Simulation summary

AlVBO4 (space group Pnma) by r2SCAN+U -> crystallographic density Dx 4.00 g/cm³, ΔE vs. competing phases 8 meV atom⁻¹
K2Ni2(PO4)3 (space group P212121) by r²SCAN -> crystallographic density Dx 3.63 g/cm³, ΔE vs. competing phases 77 meV atom⁻¹, cohesive energy per atom 4.85 eV/atom